First-principles data

Fe4Mn [C2/m, No. 12] ((001) in-plane biaxial strain of +1.2%) was studied in MEAM (force field), where its V/N equals 12.0 A^3/atom. Within BLYP, Fe2YbGe2 [I4/mmm, No. 139] (magnetic moments reversed on every other (110) plane) (remark: doubtful: it includes the strain energy of another functional's geometry) is found to have a total energy with respect to the ferromagnetically initialised solution of -7.69 meV per Fe atom. Within r2SCAN+rVV10, MoP2 [Cmc2_1, No. 36] (at 6 GPa) is found to have a D(E) averaged from about 0.2 eV below to about 0.2 eV above EF of 0.152 states/eV per atom. Zr3Sr4O10 [I4/mmm, No. 139] (+3% strain applied along the [100] axis) was studied in rigid-ion Morse (force field), where its V/N equals 15.3 A^3/atom.